Calculated properties

We ran r2SCAN+rVV10 on the etch step (*CH2)(*O)2SiF + H2O(g) → (*O)2SiF(OH) + *CH3 (H2O breaking the Si-C back bond; CH2 in place of one of the site's O neighbours) on α-cristobalite SiO2(101) with 4.9 single Si-OH groups per nm² (surface unit cell of 1.63 nm²) and found that its Si-O distance at the transition state (a bond that the reaction forms) is 1.78 Å, its C-H distance at the transition state (a bond that the reaction forms) is 1.34 Å, its O-H distance at the transition state (a bond that the reaction breaks) is 1.23 Å, its Si-C distance at the transition state (a bond that the reaction breaks) is 2.16 Å and its lower bound on the transition state's imaginary frequency is 1178 cm-1.